DFT results

[derived from G0W0@HSE06] In4 Se8 Sn1 (R3m): ΔEg (G₀W₀ − HSE06) = 0.32 eV
[DFT (r2SCAN)] Ni2V8O15 (C2/c): heat of formation = -2.43 eV/atom
[DFT (r2SCAN)] ordered Hf0.25Zr0.75C (Pm-3m): ε at σ_max in tension = 20 %, ideal tensile strength along ⟨100⟩ = 31.5 GPa
[DFT (r2SCAN)] Ge1 N1 Ti3 (Cmcm): modulus of elasticity in shear = 107 GPa, modulus of elasticity = 267 GPa
[DFT (r2SCAN)] double perovskite Ba2MgMoO6: heat of formation = -2.89 eV/atom
[DFT (r2SCAN)] Al4 Cd1 P4 Se1 (R3m): theoretical density = 3.22 g/cm^3, energy above the convex hull of competing phases = 32 meV/atom, E_coh = 3.87 eV/atom
[DFT (r2SCAN)] Heusler Rh2MnPb: B0 = 167 GPa
[DFT (r2SCAN)] N1 O1 S2 Y3 (C2/m): B0 = 90 GPa
[r2SCAN+rVV10] GeI2Br2 (C2/c), (201) surface: surface energy per unit area = 0.11 J/m^2
[DFT (r2SCAN)] Ba1 Bi1 Eu1 O6 Sr1 (P-1): modulus of elasticity in shear = 56 GPa, modulus of elasticity = 147 GPa
[DFT (r2SCAN)] Ca1 Nb3 O8 (Cm): heat of formation = -2.95 eV/atom
[DFT (r2SCAN)] Heusler Pd2HfGa: atomic volume = 16.1 A^3/atom